With harmonic transition-state theory on RPBE//rev-vdW-DF2, we obtain for the reaction Ir(cyclo[CCH2CH2CHCHCH2CH2CH])(EtCp)* → Ir(EtCp)* + cyclo[CCH2CH2CHCHCH2CH2CH]* on Si-terminated IrSi(011) (axes b < a < c) (remark: the path may rise further; the barrier may be far too high, as the path may not begin at the reactant's lowest pose; only an estimate, as no saddle converged) a log10 of the forward rate constant in s⁻¹ (200 °C) of 5.7, a log10 of the forward rate constant in s⁻¹ (300 °C) of 7.3, a log10 of the forward rate constant in s⁻¹ (400 °C) of 8.5 and a log10 of the backward rate constant in s⁻¹ (300 °C, per site at unit coverages) of -3.1. Calculations on an O atom (bonded to 2 In, 1 Ga and 1 Zn; 3.11 Å from the defect) at an O vacancy holding one H (charge -1; as H on metal; the missing O was bonded to 2 In and 2 Zn; nearest metals Zn at 2.0 Å, In at 2.3 Å, In at 2.4 Å, Ga at 2.5 Å and Zn at 2.6 Å) in amorphous In-Ga-Zn-O (In:Ga:Zn = 3:1:1) with LAK on r2SCAN geometries (remark: such values missed their lab check; a learned potential made the glass; it may ionize in a larger cell; metals trap two of the electrons, and in HSE06 such forms are almost never as stable as charge +1) yield a quadrupole coupling C_Q of ¹⁷O of 2.78 MHz. Calculations on SiCl<sub>2</sub>I adsorbed at the (011) face of PtSi with Si termination (axis convention b < a < c) with RPBE//rev-vdW-DF2 (remark: the same calculation in rev-vdW-DF2 missed its lab check) yield a formation energy (against HCl(g), SiH4(g), HI(g) and H2(g)) of -2.50 eV. With ωB97X-D3(BJ), we obtain for the transition state of the gas-phase oxidative addition MoCp2 + CH3OH → MoH(CH3O)Cp2 (S = 1 pathway) a magnitude of the imaginary frequency of 888 cm-1, a total Hirshfeld charge on the first reactant's atoms of 0.37 e and a net spin population on the first reactant's atoms of 1.65. With r2SCAN+rVV10//rev-vdW-DF2, we obtain for TiF<sub>3</sub>* → TiF<sub>2</sub>* + F* on N/Ti-terminated TiN(100) (remark: this method puts whole depositions too far uphill) a reaction energy (each species adsorbed separately) of 0.44 eV. Calculations on a surface Mo atom (bonded to 10 Mo, and to N of the adsorbate; 0.1 Å above the adsorbate-free surface's top heavy atom) beside intact adsorbed pyridine on clean Mo(110) (coverage 0.89 × 10¹⁴ cm⁻²) with RPBE ΔSCF on r2SCAN+rVV10 geometries (remark: its lab check passed, but had no case like this) yield a core-level Mo 3d5/2 binding energy (from the Fermi level, calibrated to one measured line) of 227.94 eV and a core-level Mo 3d5/2 binding-energy shift (relative to the substrate's own line) of 0.04 eV. Calculations on a Zn atom (bonded to 4 O; 3.28 Å from the defect) at interstitial H (charge -1; as H on metal; nearest metals In at 1.8 Å, In at 2.8 Å, Zn at 3.1 Å, Ga at 3.1 Å and Zn at 3.3 Å) in InGaZnO<sub>4</sub> (amorphous, quench rate = 270 K/ps) with r2SCAN (remark: such values missed their lab check; a learned potential made the glass; usually not the lowest form at this charge) yield a quadrupole coupling C_Q of ⁶⁷Zn of 21.8 MHz and a field-gradient asymmetry η of 0.71. With HSE06 (partly with r2SCAN force constants) + T-matrix and Boltzmann transport, we obtain for a substitutional zinc impurity at the gallium site (Zn<sub>Ga</sub>) in beta-Ga<sub>2</sub>O<sub>3</sub> (q = -1 defects at 1x10^20 cm^-3 on fourfold (tetrahedral) Ga sites, ignoring scattering from mobile carriers) (remark: the same calculation in r2SCAN missed its lab check on dopants that give free carriers) a mean phonon-defect scattering rate from the mass change alone (1.5 THz) of 0.0016 ns⁻¹, a mean phonon-defect scattering rate from the mass change alone (2 THz) of 0.0065 ns⁻¹, a mean phonon-defect scattering rate from the mass change alone (3 THz) of 0.037 ns⁻¹, a mean phonon-defect scattering rate from the mass change alone (4 THz) of 0.24 ns⁻¹ and a mean phonon-defect scattering rate from the mass change alone (6 THz) of 0.50 ns⁻¹. With r2SCAN-D4/SMD//B3LYP-D4, we obtain for the oxidation of the Si-Ge bond in the SiGe cluster model Si(SiH<sub>3</sub>)<sub>2</sub>(OH)-GeH<sub>3</sub> by aqueous peracetic acid (3 extra explicit H2O, [etchant] = 1 M, multistep oxidation pathway) (remark: this method missed its lab check) a Gibbs energy of the reactant complex relative to the separated reactants (25 °C) of 16.2 kJ/mol, a Gibbs energy of the first transition state relative to the separated reactants (Si-O forms and 2 H transfers, 25 °C) of 67.0 kJ/mol, a Gibbs energy of the intermediate relative to the separated reactants (adduct, 25 °C) of 58.5 kJ/mol, a Gibbs energy of the second transition state relative to the separated reactants (Ge-O forms, Si-Ge breaks and O-O breaks, 25 °C) of 53.0 kJ/mol and a Gibbs energy of the product complex relative to the separated reactants (25 °C) of -420.7 kJ/mol. With ωB97M-V//PBE0-D3(BJ), we obtain for the gas-phase reaction SiH2(NMe2)2 + HF → SiHF(NMe2)2 + H2 a reaction enthalpy at 298 K of -152.3 kJ/mol, a Gibbs energy of reaction at 298 K and 1 bar of -146 kJ/mol, a Gibbs energy of reaction at 500 K and 1 bar of -142 kJ/mol and a Gibbs energy of reaction at 700 K and 1 bar of -138 kJ/mol. Calculations on CH<sub>3</sub>CCH<sub>2</sub>(ads) on CoSi(100) with Co/Si termination with r2SCAN+rVV10//rev-vdW-DF2 (remark: the same calculation in rev-vdW-DF2 missed its lab check; the slab's lower magnetic state isn't used) yield a formation energy (against CH4(g) and H2(g)) of 2.13 eV. With optB88-vdW//rev-vdW-DF2, we obtain for the conversion of adsorbed TiCl<sub>4</sub> and adsorbed AlI<sub>2</sub> into adsorbed AlClI<sub>2</sub> and adsorbed TiCl<sub>3</sub> on Al-terminated Al<sub>3</sub>Ti(110) (remark: this method puts whole depositions too far uphill) a reaction energy (each species adsorbed separately) of 0.29 eV. With rev-vdW-DF2, we obtain for scission of surface-bound Rh(CO)<sub>3</sub> into surface-bound Rh(CO)<sub>2</sub> and CO on Rh(111) (remark: this method missed its lab check) an activation barrier from the adsorbed reactant of 0.25 eV. With r2SCAN+rVV10, we obtain for polar Pca2₁ HfO<sub>2</sub> containing Lu on 18.8% of cation sites together with compensating O-site vacancies on 4.69% of O sites (zero stress, one Hf<sub>26</sub>Lu<sub>6</sub>O<sub>61</sub> special quasirandom structure (SQS)) (remark: not checked against measurements; the polar phase is strongly distorted; a more distorted form of the stress-free polar phase is lower) a Hill bulk modulus of 207 GPa and a Hill shear modulus of 86 GPa. Calculations on the reaction W((CH3)3CN)2(N(CH3)2)2* → W((CH3)3CN)(N(CH3)2)2* + (CH3)3CN* on Si-terminated tetragonal WSi2(112) with rev-vdW-DF2 (remark: this method missed its lab check) yield an activation barrier from the adsorbed reactant of 1.81 eV and an energy of the transition state relative to the gas-phase reactant of -0.98 eV. Calculations on Cl<sub>2</sub>Ge<sub>3</sub>La<sub>3</sub> (No. 12) (crystal structure from r²SCAN, cell edges b, c, a in order of increasing length) with LAK + Boltzmann transport with a constant mean free path (remark: the same calculation in r2SCAN missed its lab check; without dispersion, so weakly bound layers or chains may lie too far apart; the mean Hall coefficient's sign depends on the scattering that is assumed; so anisotropic that a polycrystal's value can lie far from the mean) yield an ordinary weak-field Hall coefficient at 295 K (negative if electron-like) (averaged over directions) of 6.49 ×10⁻¹⁰ m³/C.